Relaxed structures from a DFT study of the reaction RhF6* → RhF5* + F* on Rh(111) precovered with 6.0 NH per nm²

They can include metastable forms and reference structures, such as a clean host or a free molecule. Learned potentials proposed many of the starting structures, and made any amorphous part.

A slab (H6N6Rh64), relaxed in rev-vdW-DF2 with the first 32 atoms held:
76
Lattice="10.7803 0 0 -5.3901 9.336 0 0 0 25" pbc="T T F"
Rh 0 1.556 6
Rh 2.695 1.556 6
Rh 5.39 1.556 6
Rh 8.085 1.556 6
Rh -1.347 3.89 6
Rh 1.347 3.89 6
Rh 4.043 3.89 6
Rh 6.738 3.89 6
Rh -2.695 6.224 6
Rh 0 6.224 6
Rh 2.695 6.224 6
Rh 5.39 6.224 6
Rh -4.043 8.558 6
Rh -1.348 8.558 6
Rh 1.348 8.558 6
Rh 4.043 8.558 6
Rh 1.347 0.778 8.2
Rh 4.043 0.778 8.2
Rh 6.738 0.778 8.2
Rh 9.433 0.778 8.2
Rh 0 3.112 8.2
Rh 2.695 3.112 8.2
Rh 5.39 3.112 8.2
Rh 8.085 3.112 8.2
Rh -1.347 5.446 8.2
Rh 1.347 5.446 8.2
Rh 4.043 5.446 8.2
Rh 6.738 5.446 8.2
Rh -2.695 7.78 8.2
Rh 0 7.78 8.2
Rh 2.695 7.78 8.2
Rh 5.39 7.78 8.2
Rh -1.341 2.338 10.348
Rh 2.691 4.663 10.325
Rh 0.003 0.004 10.351
Rh 5.388 0.004 10.372
Rh 8.086 0.004 10.361
Rh 1.354 2.336 10.419
Rh 4.037 2.335 10.394
Rh 6.748 2.337 10.386
Rh -2.694 4.668 10.388
Rh -0.002 4.667 10.39
Rh 5.389 4.66 10.354
Rh -4.038 7.006 10.386
Rh -1.349 7.004 10.366
Rh 1.339 6.992 10.38
Rh 4.042 6.987 10.372
Rh -2.692 9.332 10.367
Rh 4.002 8.503 12.523
Rh 1.411 8.573 12.534
Rh 8.03 1.543 12.599
Rh 5.418 1.601 12.605
Rh -1.33 3.867 12.584
Rh 1.353 3.941 12.592
Rh 4.003 3.913 12.608
Rh 6.669 3.899 12.61
Rh -0.033 6.234 12.573
Rh 2.686 6.276 12.627
Rh 5.395 6.271 12.602
Rh -4.12 8.597 12.595
Rh -0.048 1.575 12.718
Rh -2.713 6.23 12.727
Rh -1.298 8.553 12.721
Rh 2.697 1.538 12.751
N 2.68 4.719 13.832
N 1.275 0.727 13.896
N 4.177 0.82 13.897
N 9.296 2.37 13.858
N 6.646 5.422 13.871
N -1.286 6.959 13.902
H 1.28 0.663 14.921
H 4.195 0.827 14.924
H 9.246 2.411 14.883
H 2.679 4.72 14.859
H 6.583 5.414 14.895
H -1.223 6.93 14.927
